Calculated properties

HSE06 gives SrTiF6 (R-3m) a net magnetic moment μ of 0.00 μB per atom.
r2SCAN+U predicts that Ba4 Ni3 O9 (C2) (remark: the magnetic order is undecided) has a net magnetic moment μ of 0.12 μB per atom.